compound; symmetry; system; method; result
TmSc2O4I; P4/mmm; -; SevenNet-l3i5 (machine-learned potential); lowest zone-centre optic mode frequency (negative when imaginary) -35.45 1/cm
MgCd3SeTe3; Pm; on the lattice of MgCd3STe3; r2SCAN; lowest zone-centre optic mode frequency (negative when imaginary) 26.20 1/cm
Ca2ZnO3; Pnma; -; rigid-ion Morse (force field); lowest zone-centre optic mode frequency (negative when imaginary) 71.06 1/cm
Fe3Zn; #221; -; optB86b-vdW; lowest zone-centre optic mode frequency (negative when imaginary) 194.8 1/cm
Rb2TlInO4; #10; (010)-plane biaxial strain: +2%, cell clamped out of plane; r2SCAN; "lowest zone-centre optic mode frequency (negative when imaginary) 65.43 1/cm; one-third of the trace of the high-frequency dielectric tensor 4.248; direction-averaged n(0) 2.061"
Ba4GeP; #123; -; r2SCAN; lowest zone-centre optic mode frequency (negative when imaginary) 33.19 1/cm
rock-salt PbSe; Fm-3m; +1.2% biaxial strain in the (110) plane; LDA; lowest zone-centre optic mode frequency (negative when imaginary) 36.37 1/cm
ordered In0.25Al0.75P; #115; under 0.5 GPa pressure; r2SCAN; "lowest zone-centre optic mode frequency (negative when imaginary) 81.31 1/cm; lattice thermal conductivity (κxx + κyy + κzz)/3 at 300 K 35.75 W m-1 K-1; κ_lat ⊥ c at 300 K 43.24 W m-1 K-1; κL,c(300 K) 20.76 W m-1 K-1; isotropic average of the lattice thermal conductivity tensor at 300 K in the absence of isotopic disorder 35.81 W m-1 K-1"